Simulation summary

With N12, we obtain for a nitrogen atom occupying an oxygen lattice site (next to 2 Ge) in YAlGeO5 (Pbam) (1/20 substitution) a net spin magnetization integrated over the cell of 1 μB and a highest spin moment of any atom of 0.544 μB. With r2SCAN, we obtain for a neutral native iodine interstitial in RbFeO6I (P312) (27 atoms per supercell) a net spin magnetization integrated over the cell of 7 μB and a highest spin moment of any atom of 1.745 μB.